Simulation summary

Hg3Ca2Sr (P-3m1, #164); DFT (PBEsol); formation energy: -0.60 eV per atom
Al2AgCo (P4mm, #99), (110) slab, 9.0 Å film; MACE-MPA-0 (machine-learned potential); surface energy: 1.01 J/m²
SrBa3 (P63/mmc, #194), V_{Ba}^0, 24-atom cell, Sr-rich; PET-OMat-S (machine-learned potential); formation energy: 0.81 eV
cubic zinc selenide; HSE06@PBE; computed band gap: 2.12 eV; vs measured: band gap = 2.7 eV (zincblende, 298 K)
Si4GeC3 (P-43m, #215), Si_{C}^0, 32-atom cell; DFT (PBEsol); mean outward shift of the defect site's first shell of neighbours: 0.324 Å; largest shift of a host atom: 0.338 Å
AlSb (I-4m2), (100) surface, 5.5 Å film; DFT (LDA); work function: 4.38 eV; vs measured: AlSb (zincblende, F-43m): work function = 4.86 eV
HgCdSSe (R3m, #160); hybrid DFT (HSE06); computed smallest direct gap: 0.681 eV
LiCsBr2 (P4/nmm, #129), (100) slab, 15.7 Å film; PBE+D3; electron affinity: 1.83 eV
B20 cobalt monosilicide (P213, #198), (001) slab, 6.6 Å film; DFT (LDA) (remark: doubtful: it includes the strain energy of another functional's geometry); surface energy: 2.36 J/m²
YLaCl6 (P-6, #174); DFT (PBEsol); static dielectric constant: 9.4
WN2 (tungsten dinitride) (P63/mmc, #194), (11-20) slab, 4.4 Å film; DFT (PBE) (remark: doubtful: it includes the strain energy of another functional's geometry); surface energy: 3.38 J/m²
GaAl11In6N18 (P31m, #157); DFT (PBE); computed widest gap near the Fermi level: 0.556 eV; computed gap between filled and empty levels: 0.556 eV
GeSiO4 (Cmmm, #65); DFT (PBE); lattice constant a: 6.126 Å; lattice constant b: 6.201 Å; lattice constant c: 2.801 Å
body-centered cubic molybdenum, (111) slab, 9.9 Å film; DFT (PBEsol); mean distance to the nearest neighbour: 2.564 Å; distance between the film's outermost nuclei: 8.508 Å; shortest distance between two atoms: 2.441 Å
Al3NAs2 (I-4m2, #119), (100) slab, 7.5 Å film; DFT (PBE); mean distance to the nearest neighbour: 2.165 Å; distance between the film's outermost nuclei: 6.427 Å; shortest distance between two atoms: 1.876 Å
Ti3Nb3Al2C4 (P3m1); DFT (r2SCAN); density of states within about 0.4 eV of the Fermi level: 0.341 states/eV per atom